Computed values

compound & symmetry & system & theory & remark & distance from the Co atom to its nearest neighbour, N (charge +2) [Å] & displacement of the Co atom from the lattice site (charge +2) [Å] & distance from the Co atom to its nearest neighbour, N (charge +1) [Å] & displacement of the Co atom from the lattice site (charge +1) [Å] & distance from the Co atom to its nearest neighbour, N (charge 0) [Å] & displacement of the Co atom from the lattice site (charge 0) [Å] \\
\hline
Si₂CN₄ & Aea2, #41 & Co dopant on a Si site & DD-RSH-CAM & this charge state isn't settled & 1.90 & 0.16 & 1.81 & 0.18 & 1.82 & 0.23 \\